Calculated properties

* Ca<sub>5</sub>MgP<sub>4</sub> (P2<sub>1</sub>/m, #11): r2SCAN+rVV10 energy above competing phases 10 meV/atom
* SrSn<sub>2</sub>Cl<sub>6</sub> (P2<sub>1</sub>2<sub>1</sub>2<sub>1</sub>, #19): r2SCAN+rVV10 energy above competing phases 9 meV/atom